First-principles data

With PET-MAD-S 1.6+D3(BJ) (machine-learned potential), we obtain for ordered InAs0.375Sb0.625 [Cm] a volume of 31.9 Å3/atom.
Calculations on HfZnO3 [Pnma] with r²SCAN yield a volume of 11.2 Å3/atom.
With MACE-MPA-0 (machine-learned potential), we obtain for Ga3Nb2Ti [P2/m] a volume of 16.2 Å3/atom.
With GGA-PBEsol, we obtain for CuPd2Y [Fmmm] a volume of 16.4 Å3/atom.
Calculations on BiAg3Ca4 [R-3m] with HISS yield a volume of 27.8 Å3/atom.
With MACE-MPA-0 (machine-learned potential), we obtain for MnCuBaSe3 [Cmcm] a volume of 23.6 Å3/atom.
Calculations on Rb4AsI [C2/m] with SevenNet-0 (machine-learned potential) yield a volume of 55.2 Å3/atom.
Calculations on RuCaB [P4/nmm] with PET-MAD-S 1.6 (machine-learned potential) yield a volume of 20.4 Å3/atom.
Calculations on Au2AgCa3PSb2 [Amm2] with GGA-PBEsol yield a volume of 22.1 Å3/atom.
With PET-MAD-S 1.6 (machine-learned potential), we obtain for TiSnAu2Te4 [Fmm2] a volume of 32.8 Å3/atom.
Calculations on AgScCs2F6 [Fm-3m] with HSE yield a volume of 18.7 Å3/atom.
Calculations on Al3W6NbTa2 [Immm] with GGA-PBEsol yield a volume of 15.8 Å3/atom.